Calculated properties

Ta2AlC MAX phase [P63/mmc], (10-10) surface, 10.6 Å film by HSE06 hybrid DFT (remark: doubtful: it includes the strain energy of another functional's geometry) → specific surface energy 3.28 J/m^2